Calculated properties

monoclinic Ti3Pb2SrO9 [Pm], neutral missing O atom (site 6 of 9), 30-atom cell, from the pure elements; DFT-r2SCAN; E_f: 5.45 eV